First-principles data

indium gallium oxide (amorphous, 1 In per 5 Ga), Ga atom (bonded to 4 O; 3.55 Å from the defect) at an O vacancy holding one H (charge -1; as H on metal; the missing O was bonded to 1 In and 2 Ga; nearest metals Ga at 1.7 Å, In at 1.9 Å, Ga at 2.1 Å, Ga at 3.1 Å and Ga at 3.6 Å) by r²SCAN (remark: such values missed their lab check; a learned potential made the glass; metals trap two of the electrons, and in HSE06 such forms are almost never as stable as charge +1; the sign means little, as η is near 1) => C_Q (e²qQ/h) of ⁷¹Ga -16.4 MHz, EFG tensor asymmetry 0.99
amorphous mixed oxide of indium, gallium and zinc in the atomic proportions 3:2:1, mean spectrum of 8 random O atoms, quenched sample no. 3, free of defects, convolved with a 1 eV broadening function, energies calibrated on the observed peak of ZnO by r²SCAN with half a core hole (remark: such values missed their lab check; a learned potential made the glass) => O K-edge absorption threshold (taken at a cross-section of 0.25 Mb) 531.99 eV, O K-edge XAS centroid (528–548 eV) 538.87 eV, position of the 1st of 2 absorption peaks at the O K edge 534.2 eV, O K-edge XAS peak position (peak 2 of 2) 538.8 eV
p(2×1)-O/W(110) (0.5 ML, threefold hollow), Cl atom (in ClMoO2; bonded to Mo) of reacted MoO2Cl2 (split into ClMoO2 (on W) and Cl (on W)), adsorption density 0.88 nm⁻² by r²SCAN on r²SCAN+rVV10 geometries (remark: other products may be lower) => atoms-in-molecules (AIM) charge on Cl in the ground state -0.49 e, net Bader charge of the core-ionized chlorine atom, core-hole charge included 0.04 e, Bader electrons gained by the adsorbate upon core-hole creation (overestimates the charge transfer) 0.75
clean Ge(001) 2×1, reaction SiH3CH3(g) → SiH3* + CH3* (dissociative adsorption; the two halves go to neighbouring atoms of two dimers in one row) at whichever two nearby dimer atoms give the lowest path (bare Ge and bare Ge), 2.56 nm² slab cell by rev-vdW-DF2//r²SCAN+rVV10 (remark: not checked against measurements) => ΔE_ads before reaction (negative if bound) -0.42 eV, product energy referenced to the separated reactants -0.89 eV, ΔE_rxn from the separated reactants to the product, at the most favourable site found -1.09 eV
the reaction Ru(hfac)2(CO)2* → Ru(hfac)(CO)2* + hfac* on Ru(0001) precovered with 3.8 NH per nm², 1.59 nm² cell, hfac: hexafluoroacetylacetonate by RPBE//rev-vdW-DF2 (remark: DFT didn't follow the whole path; the reactant is unbound in this method, so this means little) => activation energy from the adsorbed reactant 0.72 eV
free-standing (11-20) film of 8 cation layers cut from hexagonal (P-3m1) La2O3, 2 adsorbed H2O per face per 41 Å² surface unit cell, indices based on a 3.9 × 3.9 × 6.1 Å unit cell by HSE06 on r²SCAN+rVV10 geometries (remark: not checked against measurements) => film energy relative to the bulk hexagonal (P-3m1) phase and free H2O molecules at 0 K -28.5 meV per cation
H-covered InN(0001), reaction GeH4(g) + H* → GeH3* + H2(g) (exchange with a surface group; the molecule's H atom bonds to the surface group's H atom, and the rest of the molecule stays on the surface) at a surface In atom, H on three top atoms in four, 1.30 nm² cell by rev-vdW-DF2//r²SCAN+rVV10 (remark: not checked against measurements) => ΔE_ads before reaction (negative if bound) -0.47 eV, reaction energy ΔE, separated reactants → separated products -0.49 eV, reaction energy ΔE, separated reactants → adsorbed products (before desorption) -0.60 eV, E_des of the gaseous product 0.11 eV
gaseous Si2Me6, name: hexamethyldisilane by binary-encounter-Bethe (BEB) theory on G0W0 levels//ωB97X-D3(BJ) (remark: not checked against measurements) => 70 eV total electron ionisation (EI) cross-section 27.0 Å², 100 eV total electron ionisation (EI) cross-section 25.7 Å², 200 eV total electron ionisation (EI) cross-section 19.7 Å², 500 eV total electron ionisation (EI) cross-section 11.2 Å², 1000 eV total electron ionisation (EI) cross-section 6.70 Å²
TiN(111) slab capped by a complete layer of NH in place of the next N plane, reacted SiH2I2 (split into SiH2 (on N) and 2 × I (with no bond to the surface)), adsorption density 1.08 nm⁻² by r²SCAN on r²SCAN+rVV10 geometries (remark: an idealized termination; other products may be lower) => adsorbate-modified work function 6.10 eV
O2* → 2 O* step over Rh(211) with ethylcyclopentadienyl (EtCp) preadsorbed at 1.7 ligands/nm², simulation cell of 1.78 nm² in the surface plane by harmonic transition-state theory on optB88-vdW//rev-vdW-DF2 (remark: the same calculation in rev-vdW-DF2 missed its lab check on clean surfaces' barriers) => log10 of the reverse reaction rate per site in s⁻¹ at unit coverages and 300 °C -11.5
Ni2Al3 [P-3m1], Bi on Al's site, the lowest of the inequivalent sites by RPBE on r²SCAN geometries (remark: not checked against measurements) => heat of solution of bismuth (references: bulk Bi and bulk Al) 1.96 eV
second saddle point on the aqueous HCl pathway breaking the Ta-N bond of TaO(OH)2-NHTaO(OH)2, a cluster model of a surface-oxidised nitride of Ta, 3 further explicit waters, etchant at 1 mol/L, its parts already together, a path on which the metal first binds the new group; at this point: Ta-N breaks and H transfer by ωB97M-V/SMD//B3LYP-D4 => Wiberg bond index (WBI) for the Ta-N bond to the departing group 0.04, IAO net charge q(Ta) of the central atom 1.84 e, partial charge on the leaving nitrogen from intrinsic atomic orbital analysis -0.91 e
sinoite (Si2N2O), substitutional Cu impurity at the Si site (Cu_Si), charge -3, atom: O with 1 Si at 1.55 Å and 1 Cu at 2.03 Å, 2.0 Å from the defect by HSE06 ΔSCF on r²SCAN geometries (remark: such values missed their lab check) => O 1s binding energy shift with respect to the pristine bulk -4.96 eV
reaction SiH2I2* → SiHI2* + H* on Si-terminated PtSi(011) (axes b < a < c) precovered with 3.8 CH2CHCH2 per nm², simulation cell of 1.58 nm² in the surface plane by rev-vdW-DF2 (remark: the barrier may be too high, as the path starts above the reactants' lowest state; the layer rearranges into a higher form than its reference, and a lower one may exist) => r(Si···H) of the scissile bond in the transition structure 1.72 Å, abs(ν_imag) at the TS, rigid slab 419 cm^-1, net QTAIM charge on the adsorbate in the transition state -0.21 e, ZPE(TS) − ZPE(reactant state) -0.13 eV
pristine Mo(110) slab, band of the antisymmetric C-H stretch of CH3 bonded to three Mo (one mode per cell) at the reacting site before the step Me* → CH2* + H* (earlier: Me is adsorbed alone), lateral cell size 1.1 nm² by rev-vdW-DF2 => mean internuclear distance r of the bonds taking part in the stretch 1.131 Å
amorphous InGaZnO4, O atom (bonded to 1 In, 2 Ga and 1 Zn; 2.85 Å from the defect) at an O vacancy holding one H (charge -1; as H on metal; the missing O was bonded to 2 In, 1 Ga and 1 Zn; nearest metals In at 1.8 Å, Zn at 1.9 Å, Ga at 2.3 Å, In at 2.6 Å and Zn at 3.0 Å) by HSE06 on r²SCAN geometries (remark: such values missed their lab check; a learned potential made the glass; it may ionize in a larger cell; metals trap two of the electrons, and in HSE06 such forms are almost never as stable as charge +1) => C_Q(¹⁷O) -2.90 MHz
a bilayer of GaSe-type GaInS2 (S-In-Ga-S from the bottom) on HfSe2 in AbC BccB stacking, sites lettered from the bottom, anions in capitals, strained to a common lattice by LDA (remark: not checked against measurements) => valence-band maximum (VBM) vs. vacuum above the slab -5.222 eV, conduction band edge with respect to the vacuum level above the slab -4.973 eV
BCl3 adsorbed on bare RuO2(110), coverage 0.85 per nm², intact by r²SCAN+rVV10 (remark: the slab's magnetism is unchecked; the slab's magnetism is probably much exaggerated; at best metastable, as a reacted form is lower in r2SCAN+rVV10) => net charge of the adsorbed species by Bader partitioning 0.33 e, work function change upon adsorption 0.24 eV, adsorbate magnetic moment, Hirshfeld spin analysis, magnitude 0.01 μB
amorphous In2O3, In atom (bonded to 6 O; 3.76 Å from the defect) at an O vacancy holding two H (charge +2; as one H on metal and a hydroxyl; the missing O was bonded to 4 In; nearest metals In at 2.1 Å, In at 2.1 Å, In at 2.4 Å, In at 2.6 Å and In at 3.5 Å) by r²SCAN (remark: such values missed their lab check, which had only other elements; a learned potential made the glass) => ¹¹⁵In quadrupole coupling C_Q (eQV_zz/h) 164 MHz, EFG tensor asymmetry 0.61
GaAs, complex of a substitutional C impurity at the As site and an As antisite on the Ga site (C_As–As_Ga), +1 charge state, C_3v configuration by PBEsol at r²SCAN's lattice => bond length r(C–As) at the defect centre (64-site cell, one-point Brillouin-zone sampling) 2.029 Å
adjacent Fe-on-W and O-on-Se substitution pair in suspended monolayer 2H-WSe2 by HSE06 (remark: not checked against measurements) => association energy for neutral defects (positive = bound) 0.16 eV
GaN, complex of the H interstitial and a substitutional Mn impurity at the Ga site (H_i–Mn_Ga), charge +1, spin 2, about Cs symmetry, nucleus: Ga with 4 N at 1.94 to 1.97 Å, 3.34 Å from the atom with the most spin, mean of 2 alike by PBEsol on HSE06 geometries (remark: the isotropic part lacks core polarization) => isotropic hyperfine parameter a(⁶⁹Ga) 27.4 MHz, anisotropic part (A∥ − a_iso)/2 of the ⁶⁹Ga hyperfine interaction 1.46 MHz
added Co atom in a-GeO2, electron chemical potential at midgap by PBEsol on r²SCAN geometries (remark: not checked against measurements; a learned potential made the glass) => minimum-energy charge state q 2 e
B4C [Cm], interstitial Pd by DD-RSH-CAM (remark: a lower state may be missing; less sure for a partly filled d or f shell; a charge may not be stable; this method missed its lab check) => (+2/+1) defect level above the top of the valence band 0.22 eV, (+2/+1) defect level below the bottom of the conduction band 3.79 eV
B at a subsurface interstitial site of the Si-terminated hexagonal-phase MoSi2(10-11) surface, most stable subsurface site within 2.15 Å of the surface, 1.4 B per nm² by rev-vdW-DF2 (remark: this method missed its lab check on pure metals) => E_abs(B) vs. BH3(g) − 3/2 H2(g) (exothermic if < 0) -0.45 eV, energy relative to the B adatom 0.43 eV
clean 2×1-reconstructed Si(001) surface, band of the antisymmetric Si-C stretch of C bonded to four Si (the higher in wavenumber of 2 such; one mode per cell) at the reacting site after the step Si2H6(g) → Si2H5* + H* (at the two atoms of one dimer (bare Si and bare C)), lateral cell size 2.4 nm² by rev-vdW-DF2 (remark: the product may have lower forms) => mean internuclear distance r of the bonds taking part in the stretch 1.956 Å
reaction Ti(N(CH3)2)2Cl2* → Ti(CH3NCH2)(N(CH3)2)Cl2* + H* on Al-terminated Al3Ti(110) precovered with 2.9 CH3CH(CH2)CH3 per nm², simulation cell of 1.4 nm² in the surface plane by RPBE//rev-vdW-DF2 (remark: the layer rearranges into a higher form than its reference, and a lower one may exist; the search may have missed a lower arrangement of the layer; the reactant is unbound in this method, so this means little) => activation energy from the adsorbed reactant 1.42 eV
ligand-exchange reaction MoF5 + Al(N(CH3)2)3 → Mo(N(CH3)2)F4 + Al(N(CH3)2)2F in the gas phase by transition-state theory with Eckart tunneling on PBE0-D3(BJ)//ωB97X-D3(BJ) (remark: not checked against measurements; in ωB97M-V at 300 °C it's limited by collisions, so only an upper bound; a lower saddle may exist; overstated, as the saddle lies below the reactants; the pair may be trapped as a complex) => log10 of the high-pressure-limit rate constant (cm³ molecule⁻¹ s⁻¹) at 100 °C -9.6, log10 of the high-pressure-limit rate constant (cm³ molecule⁻¹ s⁻¹) at 200 °C -9.6, log10 of the high-pressure-limit rate constant (cm³ molecule⁻¹ s⁻¹) at 300 °C -9.5, log10 of the high-pressure-limit rate constant (cm³ molecule⁻¹ s⁻¹) at 400 °C -9.5
C [No. 227], complex of substitutional Be and substitutional Be (Be_C–Be_C), charge +1, spin 1/2, about Cs symmetry, nucleus: Be with 6 C at 1.60 to 1.97 Å and 1 Be at 1.84 Å, part of the defect, 3.22 Å from the atom with the most spin by DD-PBE0 on HSE06 geometries => isotropic hyperfine coupling constant for ⁹Be 0.24 MHz, ⁹Be anisotropic hyperfine parameter b (A∥ = a + 2b) -1.08 MHz, C_Q(⁹Be) 1.74 MHz, site spin magnetisation (Voronoi-cell integration) 0.019 electrons
(101)-oriented alpha-cristobalite SiO2 with a silanol number of 4.9 OH/nm2 (all single silanols), reaction O-H* + SiH3Me → O-SiH2Me* + H2 (first ligand exchange), periodic cell with a 1.63 nm² cross section by transition-state theory on HSE06-D3(BJ)//r²SCAN+rVV10 (remark: r2SCAN+rVV10 missed its lab check on barriers) => common logarithm of the reaction rate in s⁻¹ per open site under 1 Torr of reactant gas at 100 °C -15.5, common logarithm of the reaction rate in s⁻¹ per open site under 1 Torr of reactant gas at 200 °C -11.9, common logarithm of the reaction rate in s⁻¹ per open site under 1 Torr of reactant gas at 300 °C -9.6, common logarithm of the reaction rate in s⁻¹ per open site under 1 Torr of reactant gas at 400 °C -7.9, log10 of the rate constant (s⁻¹) for reaction from the adsorbed state at 100 °C -10.0, log10 of the rate constant (s⁻¹) for reaction from the adsorbed state at 200 °C -5.6
gas-phase oxygen transfer Ir(acac)(cod) + N2O → IrO(acac)(cod) + N2, acac: acetylacetonate, cod: 1,5-cyclooctadiene by ωB97X-D3(BJ) (remark: spin-contaminated) => Δ‡S at 298 K and 1 bar (singlet PES, referenced to separated reactants) -146.7 J/(mol K), ZPE correction to the singlet barrier height measured from the isolated reactants -6.1 kJ mol⁻¹
free-standing rutile (P42/mnm) GeO2(110) slab with 4 cation layers, 2×1 slab model with a 36 Å² cross section, 4 HF added to each of its two faces by r²SCAN+rVV10 (remark: not checked against measurements) => avg. bond length (cation layer no. 1 from the surface, top/bottom avg.) 1.880 Å, avg. bond length (cation layer no. 2 from the surface, top/bottom avg.) 1.887 Å